Simulation summary

Si(001)-(2×1) with all other surface sites capped by H, reaction GeH4(g) → GeH3* + H* (dissociative adsorption) at neighbouring atoms of two dimers in one row (bare Si and bare Si), lateral cell area of 2.36 nm²
functional: r²SCAN+rVV10
interatomic distance of the newly created Ge-Si bond in the reaction product: 2.37 Å
interatomic distance of the newly created H-Si bond in the reaction product: 1.49 Å

otherwise H-covered 4H-SiC(0001), reaction GeH4(g) → GeH3* + H* (dissociative adsorption) at two neighbouring top atoms (bare Si and bare Si), lateral cell area of 0.98 nm²
functional: r²SCAN+rVV10
remark: other bonds change too
interatomic distance of the newly created Ge-Si bond in the reaction product: 2.60 Å
interatomic distance of the newly created H-Si bond in the reaction product: 1.49 Å